compound  symmetry  system  method  remark  result
In4Al3PAs6  R3m  Sn substituting for In (site 1 of 4), 1 in 12  r2SCAN meta-GGA  -  lattice constant a 4.177 Å; lattice constant c 71.70 Å; mean distance from the doped site to its 4 nearest neighbours 2.648 Å; change in volume per atom 0.834 %
ScYRb2Se4  P2/m, No. 10  -  HSE06 hybrid DFT  -  computed widest gap near the Fermi level 2.570 eV; computed gap between filled and empty levels 2.570 eV
Cs2SbOF5  I4mm, No. 107  potassium substituting for cesium (K_Cs), 1 in 8  HSE06 hybrid DFT  -  lattice constant a 6.354 Å; lattice constant c 10.06 Å; mean distance from the doped site to its 12 nearest neighbours 3.272 Å; change in volume per atom -1.405 %
SnZr8  I4/mmm, No. 139  -  MACE-MPA-0 (machine-learned potential)  -  volume 22.7 Å³/atom
ZnIrZr2  P21/m, No. 11  -  optB88-vdW  -  computed band gap 0.00 eV
Ti2ZrAl4O12  R-3, No. 148  -  SevenNet-l3i5 (machine-learned potential)  -  volume 10.0 Å³/atom
zircon-type VGdO4  -  (1 0 0) slab, 3.6 Å film  HSE12s  -  computed band gap 5.10 eV
Co4Al3Ge  Pmmm  -  PBEsol+DMFT  -  largest lasting moment of a d shell in the paramagnet 0.291 μB; largest instantaneous moment of a d shell 1.345 μB
La2AsTe  R-3m  (10-10) surface, 11.4 Å film  HSE06 hybrid DFT  -  computed band gap 0.00 eV
wurtzite SiC  -  selenium substituting for carbon (Se_C), 1 in 36  SevenNet-0 (machine-learned potential)  -  substitution energy 2.03 eV
AlIn3Ag4Sr2  P-4m2, No. 115  neutral indium vacancy (V_In) (4-fold site), 30-atom cell, from the pure elements  HSE06 hybrid DFT  doubtful: it includes the strain energy of another functional's geometry  formation energy 0.83 eV
Rh2Zn4GeSi  P-6m2  -  DFT (PBEsol)  -  bulk modulus 147 GPa
AuCu2GaS4  I-42m  P substituting for S, 1 in 16  DFT (PBEsol)  -  density of states within about 0.4 eV of the Fermi level 0.546 states/eV per atom
Au8Sc3Hf3  Amm2, No. 38  -  DFT (PBEsol)  -  volume 18.5 Å³/atom
NiRu4Y5  P4/mmm, No. 123  (1 1 0) slab, 7.1 Å film  OFR2  -  density of states within about 0.2 eV of the Fermi level 1.151 states/eV per atom
Sb4Te3  R-3m, No. 166  selenium substituting for tellurium (Se_Te) (3-fold site), 16.7% Se  HSE12s  -  computed gap between filled and empty levels 0.142 eV
VWTa2S8  P-6m2, No. 187  -  r2SCAN+rVV10  doubtful  density of states within about 0.4 eV of the Fermi level 0.329 states/eV per atom
C40 TaSi2  P6422, No. 181  gold substituting for tantalum (Au_Ta), 16.7% Au  AM05  -  density of states within about 0.4 eV of the Fermi level 0.303 states/eV per atom
AlNiMoTa  F-43m, No. 216  (1 1 0) slab, 10.8 Å film  HSE06 hybrid DFT  -  work function 4.46 eV
Zr2CoSi2  C2/m  (010) surface, 3.8 Å film  HSE06 hybrid DFT  -  density of states within about 0.2 eV of the Fermi level 0.601 states/eV per atom
Nb2WMo3  Cmmm  (010) surface, 13.5 Å film  r2SCAN+SOC  -  work function 4.53 eV
MnCaF6  R-3, No. 148  copper substituting for calcium (Cu_Ca), 1 in 4  mBEEF  doubtful  computed widest gap near the Fermi level 1.398 eV
Pd4AuSn  C2/m  (110) surface, 14.2 Å film  HISS  -  computed band gap 0.00 eV
SnGeBi4Te8  -  sheet  HSE06 hybrid DFT  -  electron affinity 4.22 eV